MACE-MPA-0 (machine-learned potential) predicts that Cd5S2SeTe2 (R3m) (-1% biaxial strain in the (0001) plane) has a volume per atom of 30.8 A^3/atom.